compound	space group	case	method	density of states within about 0.2 eV of the Fermi energy [states/eV per atom]	strain energy per atom [meV per atom]	average in-plane stress (tensile positive) [GPa]
Sc2Bi2TeSe	P4mm, #99	+2% biaxial strain parallel to (100)	DFT-r2SCAN	0.117	3.586	1.189